* B2Ga3NP4 in R3m: DFT-HSE06 formation energy per atom -0.22 eV atom⁻¹
* AuB2Ti2 in Cmmm: r2SCAN+SOC formation energy per atom -0.82 eV atom⁻¹
* Ag2Al2SSe3 in C2: r2SCAN+rVV10 formation energy per atom -0.77 eV atom⁻¹
* Br6CdCsSc in P312: r2SCAN+SOC formation energy per atom -1.82 eV atom⁻¹
* Al4BrI3O4 in Cm: HSE06+D3(BJ) formation energy per atom -2.11 eV atom⁻¹
* MoSnPb in Ima2: DFT-HSE06 formation energy per atom 0.21 eV atom⁻¹
* As2Sn2Te5 in P-3m1: rVV10 formation energy per atom -0.12 eV atom⁻¹
* In6NP5 in P3m1: DFT-HSE06 formation energy per atom -0.16 eV atom⁻¹
* AsNi2PRh2 in P4mm: DFT-r2SCAN formation energy per atom -0.57 eV atom⁻¹
* AlRhRuTi in F-43m: DFT-r2SCAN formation energy per atom -1.06 eV atom⁻¹
* Y2Sc2SeS3 in Pm: MACE-MPA-0 (machine-learned potential) formation energy per atom -1.82 eV atom⁻¹
* TaZr2S6 in P-3m1: rVV10 formation energy per atom -1.48 eV atom⁻¹
* BiLuO2S in P3m1: DFT-r2SCAN formation energy per atom -2.23 eV atom⁻¹
* CuGaHg2Te4 in I-4: DFT-PBEsol formation energy per atom -0.19 eV atom⁻¹
* AlSc2Zr in P4/mmm: DFT-PBEsol formation energy per atom -0.25 eV atom⁻¹
* Co3NbNiRh in R3m: PET-OMat-S (machine-learned potential) formation energy per atom -0.16 eV atom⁻¹